formula	symmetry	case	functional	remark	result
MnCoPtNi	Pmm2	-	SevenNet-l3i5 (machine-learned potential)	-	G_VRH 85.29 GPa; polycrystalline Young's modulus (Hill) 222.9 GPa; ν_VRH 0.306; longitudinal sound velocity v_l (polycrystalline) 5.039 km/s; transverse sound velocity v_t of the polycrystalline aggregate 2.662 km/s; elastic Debye temperature θ_D 379.9 K
Ga₂TeS	-	sheet	DFT-LDA	-	unit-cell parameter a 3.789 Å; ⟨d_NN⟩ 2.444 Å; thickness between the outermost atoms 4.748 Å; Te–neighbour distance averaged over the 3 closest atoms 2.579 Å
Cu₃Al₄	#12	(100)-oriented surface, film thickness 8.8 Å	DFT (PBE)	-	calculated energy gap 0.00 eV
IrPtCoAl₃	#99	(110)-oriented surface, film thickness 4.1 Å	DFT (PBEsol)	-	work function φ 4.87 eV
TaNbW2Se7Te	Cm	-	r2SCAN+rVV10	doubtful: it includes the strain energy of another functional's geometry	E_f -0.68 eV per atom
Hf₂ZrCN	#160	O_N defect, 1 in every 7 substituted	DFT (PBE)	doubtful: the average over energy may be far from the value at the Fermi level itself, and can even change the other way	DOS near E_F (about ±0.4 eV) 0.528 states/eV per atom
InGaPAs	#160	-	TASK	-	calculated widest gap in the density of states around E_F 1.123 eV; calculated energy of the lowest unoccupied state relative to the highest occupied state 1.123 eV
β-thorium chloride	-	(110)-oriented surface, film thickness 14.9 Å	HSEsol	-	calculated min. direct gap 5.270 eV
BeCd₂SSe₂	#44	(010)-oriented surface, film thickness 12.3 Å	DFT (PBEsol)	-	conduction band minimum below the vacuum level 4.14 eV
Zr₃Ga₂	#127	-	DFT (PBEsol)	-	DOS near E_F (about ±0.4 eV) 1.045 states/eV per atom
NiFe	#12	(001)-oriented surface, film thickness 4.3 Å	vdW-DF-C09	-	work function φ 3.97 eV
RbOs2O6	I41/amd	-	SCAN	doubtful: the average over energy may be far from the value at the Fermi level itself, and can even change the other way	DOS near E_F (about ±0.4 eV) 0.588 states/eV per atom
molybdenum monophosphide	#194	(112̄0)-oriented surface, film thickness 8.0 Å	DFT (r2SCAN)	doubtful: it includes the strain energy of another functional's geometry	surface formation energy 2.29 J m⁻²
GaAlP₂	#115	-	PET-OMat-S+D3(BJ) (machine-learned potential)	-	average volume per atom 20.2 Å³ per atom
FeCoB₂	#31	-	DFT (PBE)	-	net magnetization 0.27 μ_B/atom
Janus SnSSe	P3m1	sheet, 4 layers	r2SCAN+D3(BJ)	-	calculated min. direct gap 1.128 eV